Computed values

MgCrO4 in P21/c was studied in DFT (PBEsol), where its shear modulus (Hill average) equals 5.03 GPa, its Young's modulus (Hill average) equals 12.66 GPa, its Poisson's ratio (Hill average) equals 0.258, its longitudinal speed of sound in a polycrystal equals 3.099 km/s and its transverse speed of sound in a polycrystal equals 1.769 km/s.
Within PET-OMAD-S+D3(BJ) (machine-learned potential), ordered AlP₀.₇₅As₀.₂₅ in R3m is found to have an elastic constant C44 of 35.09 GPa, a Poisson's ratio (Hill average) of 0.292, a Vickers hardness (empirical estimate) of 6.083 GPa, a longitudinal speed of sound in a polycrystal of 7.008 km/s, a transverse speed of sound in a polycrystal of 3.799 km/s and an elastic Debye temperature of 461.1 K.
Zn₂InPN₄ in I4̄ was studied in hybrid DFT (HSE06), where its electron effective mass equals 0.28 electron masses.
Within hybrid DFT (HSE06), IrPtGe in P-62m is found to have a formation energy of -0.28 eV per atom.
Within PBEsol+DMFT, MnFeAl2 in P4/mmm is found to have a theoretical band gap of 0.00 eV.
Within hybrid DFT (HSE06), HfZr2Ru3 in P4/mmm is found to have a volume of 17.1 Å³ per atom.
Within MACE-MPA-0 (machine-learned potential), Mg3ZnO4 in Pm-3m (-3% uniaxial strain along [111]) is found to have a volume of 9.6 Å³ per atom.
ZrAuAl in F4̄3m was studied in DFT (r2SCAN), where its electron effective mass equals 0.41 electron masses.
Within GFN1-xTB (tight binding), ordered Ga₀.₂₅Al₀.₇₅P₀.₇₅Sb₀.₂₅ in Amm2 is found to have an elastic Debye temperature of 367.4 K.
Hf₂TaAl in P4/mmm was studied in DFT (r2SCAN), where its formation energy equals -0.17 eV per atom.
Sn₄CdTe₅ in I4 (fixed Sn₄GeTe₅ cell) was studied in HISS, where its density of states within about 0.2 eV of the Fermi level equals 0.065 states/eV per atom.
Ba2Cu2Cd2S5 in C2/m (-2% uniaxial strain along [001]) was studied in DFT (r2SCAN), where its static dielectric constant equals 14.2.
Within r²SCAN+D3(BJ), YInGe₂O₇ in C2 is found to have a static dielectric constant of 10.5.
Within hybrid DFT (HSE06), Ti₃MoAl₂ in P3̄m1 (remark: without LO-TO splitting) is found to have a highest zone-center phonon of 387 cm⁻¹.
ZrSe₅ in Cmcm (-0.8% strain applied along the [001] axis) was studied in r²SCAN+D3(BJ), where its lattice constant a equals 3.710 Å, its lattice constant b equals 13.79 Å, its lattice constant c equals 12.24 Å, its density equals 5.152 g/cm³, its mean distance to the nearest neighbour equals 2.543 Å and its shortest distance from Zr to its first shell of neighbours equals 2.729 Å.
Within v2-sregTM, RuPt₃ in Pm3̄m is found to have a density of states within about 0.4 eV of the Fermi level of 1.451 states/eV per atom.